Cl₆Cu₂Ti in R3, no. 146, lattice fixed to that of Cu₂SnCl₆ by rVV10 → lowest optical phonon at the zone centre (negative if imaginary) 57.38 cm⁻¹
CoNiCu in P4mm by PBEsol → lowest optical phonon at the zone centre (negative if imaginary) 103.5 cm⁻¹
SrMgAu2In2 in P-3m1 by HSE06 → lowest optical phonon at the zone centre (negative if imaginary) 43.91 cm⁻¹
Al₄Co₅Ge in P4/mmm, no. 123, +0.5% [001] uniaxial strain by MACE-MPA-0 (machine-learned potential) → lowest optical phonon at the zone centre (negative if imaginary) 92.40 cm⁻¹
SrLaPt2P2 in P-3m1 by PET-MAD-S 1.6 (machine-learned potential) → lowest optical phonon at the zone centre (negative if imaginary) 58.49 cm⁻¹
AgAl₂LiSe₄ in I-42m, no. 121, [110]–[001] shear strain: +1.8% by r²SCAN → lowest optical phonon at the zone centre (negative if imaginary) 56.30 cm⁻¹, mean electronic relative permittivity 5.278, long-wavelength refractive index (mean over directions) 2.297
Ta₅W in C2/m, no. 12 by PBEsol → lowest optical phonon at the zone centre (negative if imaginary) 106.5 cm⁻¹
rock-salt AsIn, -3% [110] uniaxial strain by HISS → lowest optical phonon at the zone centre (negative if imaginary) 98.67 cm⁻¹
CoFe₂Ge in P4/mmm, no. 123 by BEEF-vdW → lowest optical phonon at the zone centre (negative if imaginary) 151.0 cm⁻¹
AuGaSe₂ in P4₂/m, no. 84, +2% (110) biaxial strain by HSE06 → lowest optical phonon at the zone centre (negative if imaginary) 43.46 cm⁻¹
NbRuTaV in P4mm, no. 99, lattice fixed to that of TaVMoRu by HSEsol → lowest optical phonon at the zone centre (negative if imaginary) 149.6 cm⁻¹
CrRh in Pmma, no. 51 by HSE03 → lowest optical phonon at the zone centre (negative if imaginary) -207.1 cm⁻¹
CdSSe₃Zn₃ in Cm, no. 8 by PET-OMat-S (machine-learned potential) → lowest optical phonon at the zone centre (negative if imaginary) 43.51 cm⁻¹
δ-AuSn, +2.4% (0001) biaxial strain by WC → lowest optical phonon at the zone centre (negative if imaginary) 41.54 cm⁻¹
BaBr₃Cs in Pnma, no. 62, lattice fixed to that of CsPbBr₃ by PET-OMat-S (machine-learned potential) → lowest optical phonon at the zone centre (negative if imaginary) 15.09 cm⁻¹
GaLiSSe in I2₁2₁2₁, no. 24, -1.5% (001) biaxial strain by r²SCAN → lowest optical phonon at the zone centre (negative if imaginary) 89.42 cm⁻¹, mean electronic relative permittivity 5.005, long-wavelength refractive index (mean over directions) 2.237
Pt₂SSe in P-4m2, no. 115, -1% [110] uniaxial strain by SG4 → lowest optical phonon at the zone centre (negative if imaginary) 96.35 cm⁻¹
B₂BaMgS₆Sr in Cm, no. 8 by r²SCAN → lowest optical phonon at the zone centre (negative if imaginary) -44.11 cm⁻¹, mean electronic relative permittivity 4.680, long-wavelength refractive index (mean over directions) 2.163
In₂LiRh in Fm-3m, no. 225 by GAM → lowest optical phonon at the zone centre (negative if imaginary) 148.3 cm⁻¹
alpha-SnS in Pnma, +1.5% biaxial strain in the (001) plane by MACE-MPA-0 (machine-learned potential) → lowest optical phonon at the zone centre (negative if imaginary) 25.03 cm⁻¹
SrAgBi in P63mc, on the lattice of CaAgBi by WC → lowest optical phonon at the zone centre (negative if imaginary) 69.60 cm⁻¹
Hg₂Mg₂Se₃Te in R3m, no. 160, +2% (11-20) biaxial strain by PBEsol → lowest optical phonon at the zone centre (negative if imaginary) 19.21 cm⁻¹
KNbS₃ in Amm2, no. 38 by PBEsol → lowest optical phonon at the zone centre (negative if imaginary) 79.91 cm⁻¹
RaCaSe2 in R-3m, on the lattice of RaPbSe2 by r²SCAN → lowest optical phonon at the zone centre (negative if imaginary) 73.84 cm⁻¹, mean electronic relative permittivity 4.857, long-wavelength refractive index (mean over directions) 2.204, birefringence (extraordinary less ordinary index) 0.017
GaIn₂N₆Sc₃ in P3m1, no. 156, [1-100]–[0001] shear strain: +1.12% by r²SCAN → lowest optical phonon at the zone centre (negative if imaginary) 57.76 cm⁻¹, mean electronic relative permittivity 6.258, long-wavelength refractive index (mean over directions) 2.502
Br₂ClK₃ in P-3m1, no. 164, at 1 GPa by r2SCAN+D4 → lowest optical phonon at the zone centre (negative if imaginary) 66.88 cm⁻¹, mean electronic relative permittivity 2.455, long-wavelength refractive index (mean over directions) 1.567, birefringence (extraordinary less ordinary index) -0.002
ScSnTe in P4/nmm, no. 129, +1% (001) biaxial strain by r²SCAN → lowest optical phonon at the zone centre (negative if imaginary) 42.65 cm⁻¹
O₄PbSi in I-4, no. 82 by PBEsol → lowest optical phonon at the zone centre (negative if imaginary) 117.9 cm⁻¹
GeLa₂MoO₈ in I-4, no. 82, +2.4% (001) biaxial strain by r²SCAN → lowest optical phonon at the zone centre (negative if imaginary) 92.95 cm⁻¹, mean electronic relative permittivity 4.268, long-wavelength refractive index (mean over directions) 2.066, birefringence (extraordinary less ordinary index) -0.051
AgBi₃O₆ in P2/m, no. 10, lattice fixed to that of CuBi₃O₆ by MACE-MPA-0 (machine-learned potential) → lowest optical phonon at the zone centre (negative if imaginary) 57.24 cm⁻¹
AlPdSn in F-43m, no. 216 by LDA → lowest optical phonon at the zone centre (negative if imaginary) 177.4 cm⁻¹
BaF₅Y in P4/mmm, no. 123 by PBEsol → lowest optical phonon at the zone centre (negative if imaginary) 89.31 cm⁻¹, mean electronic relative permittivity 2.735, long-wavelength refractive index (mean over directions) 1.654, birefringence (extraordinary less ordinary index) -0.025